Simulation summary

The reaction Si(nPr)(OMe)3 → SiC5H13O2* + CH2O* + H* (in which further bonds part too; Si(nPr)(OMe)3 = trimethoxy(propyl)silane) on clean molybdenum (110) surface (1.12 nm² cell) was studied in r²SCAN+rVV10 (remark: not checked against measurements; other bonds change too), where its ΔE<sub>rxn</sub> (separated reactants → adsorbed products, surface annealed) equals -3.41 eV.

Within RPBE//rev-vdW-DF2, the reaction CH<sub>2</sub>C(C)C(CH<sub>2</sub>)CH<sub>2</sub>* + O* → CH<sub>2</sub>C(C)C(CH)CH<sub>2</sub>* + OH* on the Ru(10-15) surface (remark: not checked against measurements) is found to have a ΔE<sub>rxn</sub> (species adsorbed separately) of 0.31 eV.